Calculated properties

Task: estimate the vdW-DF3-opt1 result for the (110) surface of Hf3ZnO in Cmcm (6.4 Å film) (remark: doubtful: it includes the strain energy of another functional's geometry).
Answer: surface energy γ 2.1 J/m2

Task: estimate the rMS-RPBEl result for the (0001) NiSnSb surface in R-3m (14.1 Å film).
Answer: surface energy γ 0.4 J/m2

Q: What does PBEsol give for the (100) surface of Pd5Au2Te in I4/mmm (4.1 Å film)?
A: The surface energy γ is 1.4 J/m2.

Task: estimate the PET-OMat-S (machine-learned potential) result for the (11-20) RbCrSe<sub>2</sub> surface in R-3m (5.7 Å film).
Answer: surface energy γ 0.4 J/m2

Q: What does r²SCAN give for the (10-10) Tl<sub>3</sub>OAt surface in P6<sub>3</sub>/mmc (12.4 Å film)?
A: The surface energy γ is 0.1 J/m2.

Q: What does r²SCAN give for the (110) Mg<sub>2</sub>RhAu surface in Fm-3m (6.7 Å film)?
A: The surface energy γ is 1.3 J/m2.

Q: What does HSE06 give for the (11-20) surface of W4Mo3 in R3m (4.4 Å film) (remark: doubtful: it includes the strain energy of another functional's geometry)?
A: The surface energy γ is 3.4 J/m2.

Q: What does TM give for the (001) surface of CaPtH4 in Immm (10.2 Å film) (remark: doubtful: it includes the strain energy of another functional's geometry)?
A: The surface energy γ is 0.3 J/m2.